crystal	symmetry	case	theory	remark	result	measured
bismuth(III) sulfide	P-1	-	HSE06	-	calculated maximum gap around the Fermi energy 1.243 eV; calculated HOMO-LUMO gap 1.243 eV	Bi2S3 (Pnma): band gap 1.3 eV (direct)
indium antimonide	P3m1	nitrogen replacing antimony, on 1 of 18 sublattice sites	HSE06	-	calculated HOMO-LUMO gap 0.000 eV	-
ScRuNiSi2 (scandium ruthenium nickel silicide)	I-4m2	(1 0 0) face, t_film = 7.7 Å	HSE12s	doubtful: it includes the strain energy of another functional's geometry	surface energy γ 2.29 J/m2	-
NiAs-type aluminum phosphide	-	-	SOGGA	-	density of electronic states g(E) within roughly 0.4 eV on either side of the Fermi level 0.201 states/eV per atom	-
(0 1 0) ordered Ga2Se1.5Te1.5 surface	Cm	t_film = 6.1 Å	PBEsol	-	calculated bandgap 1.18 eV	-
intermetallic YbAuIn2	Cmcm	-	HSE06	-	density of electronic states g(E) within roughly 0.2 eV on either side of the Fermi level 0.288 states/eV per atom	-
(1 1 0) intermetallic Ta3Cr surface	P4/mmm	t_film = 4.5 Å	PBEsol+DMFT	-	long-time d-shell moment in the paramagnet (maximum over sites) 0.589 μB; largest instantaneous d-shell magnetic moment 2.084 μB; mass enhancement factor 1.184	-
C15 TiCo2	Fd-3m	cadmium replacing cobalt, on 1 of 16 sublattice sites	r2SCAN	doubtful	M_tot per cell 13.73 μB; largest atomic spin magnetic moment 1.410 μB	-
L12 VCo3	-	iron replacing vanadium, on 1 of 8 sublattice sites	r2SCAN	doubtful: the cells may be in different spin or electronic states, so their differences needn't come from the stated change	cell parameter a 3.518 Å; mean distance between the dopant and its 12 nearest neighbours 2.485 Å; relative change in mean atomic volume 3.685 %	-
Ta10Nb	C2/m	(001) surface, 7.1 Å film	PBEsol	-	calculated bandgap 0.00 eV	-
CaZnO2 (calcium zinc oxide)	P3121	(10-10) face, t_film = 6.3 Å	r²SCAN+D3(BJ)	-	calculated Eg (direct) 2.802 eV	-
delafossite cuprous aluminate	R-3m	gallium replacing copper, on 1 of 7 sublattice sites	r²SCAN+D3(BJ)-ATM	-	ΔE_sub 0.45 eV	-
SrHOCl	P63mc	bromine replacing chlorine, on 1 of 8 sublattice sites	r2SCAN	-	cell parameter a 4.157 Å; unit cell dimension c 10.03 Å; mean distance between the dopant and its 13 nearest neighbours 3.220 Å; relative change in mean atomic volume 1.155 %	-
La2Sb (lanthanum antimonide)	Pnma	(0 0 1) face, t_film = 10.5 Å	r2SCAN	-	surface energy γ 0.84 J/m2	-
CsSmS2 (cesium samarium sulfide)	P63/mmc	-	r2SCAN	-	E_form -1.98 eV/atom	-
Zr2Ta3C5 (zirconium tantalum carbide)	I4/mmm	neutral vacant carbon site (next to 6 Ta), calculated in a cell of 50 atoms	r2SCAN	-	density of electronic states g(E) within roughly 0.4 eV on either side of the Fermi level 0.258 states/eV per atom	-
Ruddlesden–Popper Sr4Ti3O10	-	yttrium replacing strontium (9-fold site), 25% Y-doped	r2SCAN	doubtful: the result may have an error that comes from the set-up or the analysis	mean distance between the dopant and its 9 nearest neighbours 2.591 Å	-
V3Ni2	I4/mmm	-	PBEsol	-	cell volume per atom 11.7 A^3/atom	-
(1 0 0) Ga3Al2N2P3 surface	I-4m2	t_film = 7.2 Å	vdW-DF3-opt2	doubtful: it includes the strain energy of another functional's geometry	surface energy γ 0.97 J/m2	-
ZrTeS4	P2/m	sheet, 2 layers	HISS+SOC	-	VBM depth below vacuum 6.47 eV	-
Ag2FeSiS4	Pc	-	PBEsol	-	density of electronic states g(E) within roughly 0.4 eV on either side of the Fermi level 0.327 states/eV per atom; spin polarisation in the vicinity of the Fermi level -90.07 %; largest atomic spin magnetic moment 3.074 μB	-
Cu2InMnSe4 (copper indium manganese selenide)	I-42m	cobalt replacing manganese, on 1 of 4 sublattice sites	r²SCAN+rVV10	doubtful: it includes the strain energy of another functional's geometry	ΔE_sub 1.25 eV	-
Ru6Al4SiGe	C2/m	-	PBEsol	-	density of electronic states g(E) within roughly 0.4 eV on either side of the Fermi level 0.564 states/eV per atom; ΔE_mix vs. Cmmm Ru3Al2Si and Cmmm Ru3Al2Ge 2.609 meV per atom	-
Cs2PdSeTe	Imm2	neutral palladium-on-tellurium antisite, calculated in a cell of 35 atoms	HSE06	-	calculated maximum gap around the Fermi energy 1.505 eV; calculated HOMO-LUMO gap 1.505 eV	-
Nb2Mo2O11 (niobium molybdenum oxide)	R-3m	tantalum replacing molybdenum, on 1 of 4 sublattice sites	r²SCAN+D3(BJ)	-	calculated maximum gap around the Fermi energy 2.251 eV; calculated HOMO-LUMO gap 0.000 eV	-
rhombohedral cadmium metastannate	-	phosphorus replacing tin, on 1 of 8 sublattice sites	r2SCAN	-	cell parameter a 5.427 Å; unit cell dimension c 15.17 Å; mean distance between the dopant and its 6 nearest neighbours 1.753 Å; relative change in mean atomic volume -1.602 %	-
CuAsF5	C2/c	two-dimensional crystal, 1-layer	HLE16	not the ground state	largest atomic spin magnetic moment 0.621 μB	-
TaFeCo2As2	Pmc21	-	PBEsol	-	magnetic moment 0.51 μ_B/atom	-
(1 1 0) intermetallic VCr2Mn surface	F-43m	t_film = 6.0 Å	rMS-RPBEl	doubtful: the run may have ended in a false, metastable or unconverged electronic or spin state	density of electronic states g(E) within roughly 0.2 eV on either side of the Fermi level 0.967 states/eV per atom; spin polarisation in the vicinity of the Fermi level 16.16 %; largest atomic spin magnetic moment 3.712 μB	-
RbO4I	I41/a	(001) surface, 6.5 Å film	HSE06	-	VBM depth below vacuum 8.93 eV	-
SrMg2F6 (strontium magnesium fluoride)	P-31m	-	PET-MAD-S 1.6+D3(BJ) (machine-learned potential)	-	arithmetic mean of the Voigt and Reuss shear moduli 36.75 GPa; isotropic Young's modulus in the Voigt–Reuss–Hill (VRH) scheme 95.25 GPa; c11 132.1 GPa; c12 59.49 GPa; c13 56.17 GPa; c33 100.1 GPa	-
(0 1 0) Mg2Cd3Se2Te3 surface	Cm	t_film = 8.9 Å	r2SCAN	-	surface energy γ 0.34 J/m2	-